Calculated properties

Calculations on a Ce-for-Sn substitution (6-fold site) in Sn3N4 in I41/amd (1-in-12 replacement) with r2SCAN+D3(BJ) yield a calculated largest energy gap near the Fermi level of 0.642 eV and a calculated electronic gap between occupied and empty levels of 0.642 eV. Experiment gives undoped Sn3N4 (γ, spinel, Fd-3m) a band gap of 1.55 eV.
With HSEsol, we obtain for ordered AlSe0.25S0.75 in P3m1 a calculated largest energy gap near the Fermi level of 1.944 eV and a calculated electronic gap between occupied and empty levels of 1.944 eV.
With HSE06, we obtain for Sb substituting for Ge in Ni2GeO4 in Fd-3m (1 in 4) a calculated largest energy gap near the Fermi level of 0.978 eV, a calculated electronic gap between occupied and empty levels of 0.527 eV, a total spin magnetic moment of the cell of 15 μB and a max. atomic spin moment ms of 1.694 μB.
Calculations on a neutral vacancy on the W sublattice in a sheet of WSSe (periodic cell with 36 atoms) with GFN1-xTB (tight binding) yield a calculated largest energy gap near the Fermi level of 1.005 eV and a calculated electronic gap between occupied and empty levels of 0.456 eV.
With HSE03, we obtain for a neutral vacancy on the Si sublattice (6-fold site) in ordered Ge0.5Si2.5N4 in R-3m (periodic cell with 28 atoms) a calculated largest energy gap near the Fermi level of 0.335 eV, a calculated electronic gap between occupied and empty levels of 0.000 eV, a total spin magnetic moment of the cell of 4 μB and a max. atomic spin moment ms of 0.486 μB.
With LDA, we obtain for CdZn2S3 in P3m1 a calculated largest energy gap near the Fermi level of 1.251 eV and a calculated electronic gap between occupied and empty levels of 1.251 eV.
Calculations on a Te-for-As substitution (site 2 of 2) in ordered AlP0.5As0.5 in Cm (1-in-12 replacement) with PBE+D3(BJ) yield a calculated largest energy gap near the Fermi level of 1.452 eV and a calculated electronic gap between occupied and empty levels of 0.000 eV.
With HSE06, we obtain for LuSi2NbO8 in I-4m2 a calculated largest energy gap near the Fermi level of 4.432 eV and a calculated electronic gap between occupied and empty levels of 4.432 eV.
With PBEsol, we obtain for ordered In0.5Al0.5As in R3m a calculated largest energy gap near the Fermi level of 0.400 eV and a calculated electronic gap between occupied and empty levels of 0.400 eV.
Calculations on a Ga-for-Si substitution (next to 1 Ge and 3 Si) in ordered Si0.5Ge0.5 in P21/m (12.5% gallium-substituted, -1.2% equibiaxial strain in (001) ∥ cubic {110}) with r2SCAN yield a calculated largest energy gap near the Fermi level of 0.440 eV and a calculated electronic gap between occupied and empty levels of 0.000 eV. Experiment gives Si0.5Ge0.5 (alloy, amorphous) an optical gap of 1.45 eV (film, hydrogenated a-Si,Ge:H, about 50 at.% Ge, glow discharge, Tauc plot).
Calculations on a neutral N vacancy in Cs2LiIrC6N6 in Fm-3m (32-atom cell) with HSE06 (remark: doubtful: the cell's symmetry or starting geometry may have kept it from a lower structure) yield a calculated largest energy gap near the Fermi level of 1.541 eV and a calculated electronic gap between occupied and empty levels of 1.541 eV.
With revPBE, we obtain for a Ge-for-N substitution (next to 3 Si and 1 Zn) in ZnSiN2 in P3m1 (1-in-18 replacement) a calculated largest energy gap near the Fermi level of 0.672 eV and a calculated electronic gap between occupied and empty levels of 0.000 eV.